Simulation summary

Calculations on CsRbPtCl6 [F-43m] with MACE-MPA-0 (machine-learned potential) yield a shear modulus (Hill average) of 5.93 GPa, a Young's modulus (Hill average) of 14.68 GPa, a highest zone-centre vibration of the computed cell of 320.8 cm⁻¹, an energy of mixing from Rb2PtCl6 and Cs2PtCl6 in the Fm-3m structure of 2.220 meV/atom, a Poisson's ratio (Hill average) of 0.238 and a longitudinal speed of sound in a polycrystal of 2.205 km/s. Calculations on BaSrCd4As4 [P-3m1] with HSE06@PBE yield a calculated widest gap near the Fermi level of 0.778 eV and a calculated gap between filled and empty levels of 0.778 eV. Calculations on a (11-20) slab of LuF3 [P-3m1] (3.9 Å thick film) with DFT-HSE06 yield an ionization energy of 11.65 eV. Calculations on B replacing C in cubic TaC (on 1 of 16 sublattice sites) with DFT-PBE yield a density of states within about 0.4 eV of the Fermi level of 0.316 states/eV per atom. With PBE+D3(BJ), we obtain for a two-dimensional crystal of ZrSSe [P-3m1] (1-layer-thick film) a cleavage energy of 0.42 J/m2. Calculations on Al substituting for Si in B20 CoSi [P213] (6.25% Al) with DFT-PBEsol yield a calculated gap between filled and empty levels of 0.000 eV. Calculations on As replacing Ge (site 3 of 3) in a sheet of GeP (on 1 of 18 sublattice sites) with PBE+D3 yield an ionization energy of 4.48 eV. With DFT-PBE, we obtain for Pt2Si3 [P63/mmc] (remark: doubtful: it includes the strain energy of another functional's geometry) an energy of formation of -0.54 eV/atom.